Na2YAsO4 (space group P2/m) by DFT (LDA) (remark: doubtful: it includes the strain energy of another functional's geometry) → formation energy per atom -2.25 eV/atom
HfTe2 (space group I-42d), on the lattice of GeTe2 by DFT (LDA) → computed band gap 0.43 eV
Pb4SSe2Te (space group P4mm) by DFT-PBEsol → a-axis length 4.349 angstrom, unit-cell parameter c 12.37 angstrom, calculated density 8.132 g/cc, average distance from each atom to its closest neighbor 2.949 angstrom
beta-NaFeO2-type MgN2Si, -0.8% [001] uniaxial strain by DFT-PBEsol → hole effective mass mh* harmonically averaged over directions 1.387 m_e, strain energy 0.612 meV per atom, stress along the uniaxial loading direction (positive for tension) -2.164 GPa
LiLuPtGe (space group F-43m) by MACE-MPA-0 (machine-learned potential) → volume per atom 16.8 A^3/atom
tetragonal GaNbZr (space group I4/mmm, #139) by DFT-PBEsol → volume per atom 18.4 A^3/atom
ZrTi3Si3Ge (space group Pm) by vdW-DF3-opt1 (remark: doubtful: it includes the strain energy of another functional's geometry) → formation energy per atom -0.77 eV/atom
tetragonal Sc5SiTe4 (space group I4/m, #87), (001) biaxial strain, ε = +1.5% by PET-OMAD-S (machine-learned potential) → strain energy 5.525 meV per atom, mean in-plane normal stress in the tension-positive convention 2.391 GPa